Calculated properties

Within transition-state theory on rev-vdW-DF2//r2SCAN+rVV10, tetrakis(dimethylamido)hafnium adsorbed on a full inhibitor layer of bis(dimethylamino)dimethylsilane (bound by SiMe2(NMe2)2 + H* → SiC4H12N* + C2H7N; 3.1 per nm²), less one molecule per cell, on amorphous Ta2O5 film surface with an areal OH density of 4.7/nm² (1.27 nm² periodic slab, gas held at 10 Pa) (remark: not checked against measurements; one patch of a glass that a learned potential made; the slab has a lower form; with estimated vibrations) is found to have a log10(θ) at adsorption-desorption equilibrium for the intact molecule, 250 °C, reactions ignored of -9.9.
Within transition-state theory on rev-vdW-DF2//r2SCAN+rVV10, bis(ethylcyclopentadienyl)ruthenium adsorbed on a full inhibitor layer of (dimethylamino)dimethyl(octyl)silane (bound by SiMe2(nOct)(NMe2) + H* → SiC10H23* + C2H7N; 0.7 per nm²) on SiOCH model surface of methylated a-SiO2 (2.8 Si-CH3/nm², 1.4 OH/nm²) (1.45 nm² periodic slab, gas held at 10 Pa) (remark: not checked against measurements; one patch of a glass that a learned potential made; the slab may have a lower form; with estimated vibrations) is found to have a log10(θ) at adsorption-desorption equilibrium for the intact molecule, 250 °C, reactions ignored of -9.2.